First-principles data

Calculations on the neutral carbon interstitial in La$_6$PtSe$_3$S$_2$ (P-1) (36 atoms per supercell, pure elements as reference) with vdW-DF-cx (remark: doubtful: it includes the strain energy of another functional's geometry) yield an energy of formation of 1.98 eV.
Calculations on a neutral iron monovacancy in FeCoPtNi$_5$ (P4/mmm) (32 atoms per supercell, pure elements as reference) with PBEsol yield an energy of formation of 2.15 eV.